First-principles data

HSE06 predicts that monoclinic In2H2O2SeS (Pm) (remark: doubtful: it includes the strain energy of another functional's geometry) has an enthalpy of mixing ΔH_mix from the P21/m end members InHOSe and InHOS of 4.893 meV per atom.